crystal & space group & case & method & remark & result \\
\hline
Y$_5$Gd & Amm2 & Sc atom occupying a Gd lattice site (ScGd), 16.7% Sc & PBEsol & - & average DOS within approximately ±0.4 eV of the Fermi level 1.718 states/eV per atom; spin polarisation of the electronic states near the Fermi level -6.37 %; total magnetic moment per cell 39.3 μ_B; maximum spin magnetic moment on a single atom 7.301 μ_B \\
PbBaSO$_6$ & F$\bar{4}$3m & neutral missing S atom (VS), 36-atom cell & PBE & doubtful: the average over energy may be far from the value at the Fermi level itself, and can even change the other way & average DOS within approximately ±0.4 eV of the Fermi level 0.708 states/eV per atom \\
WNbSe$_4$ & P$\bar{6}$m2 & neutral missing W atom (VW), 24-atom cell & LDA & doubtful & average DOS within approximately ±0.4 eV of the Fermi level 0.761 states/eV per atom \\
Ti3CN2 & P-3m1 & - & revTPSS & - & average DOS within approximately ±0.4 eV of the Fermi level 0.360 states/eV per atom \\
fluorite-type CuAl$_2$ & - & Co atom occupying a Cu lattice site (CoCu), 12.5% Co & PBE & - & average DOS within approximately ±0.4 eV of the Fermi level 0.350 states/eV per atom \\
Pb$_2$Si$_3$Ge$_5$ & Imm2 & - & LAK & - & average DOS within approximately ±0.4 eV of the Fermi level 0.061 states/eV per atom \\
rutile CrO2 & P42/mnm & - & PBEsol & - & average DOS within approximately ±0.4 eV of the Fermi level 0.345 states/eV per atom; spin polarisation of the electronic states near the Fermi level 97.51 %; maximum spin magnetic moment on a single atom 2.064 μ_B \\
Fe$_2$Li$_2$PAs & P4mm & - & PBE & - & average DOS within approximately ±0.4 eV of the Fermi level 0.532 states/eV per atom \\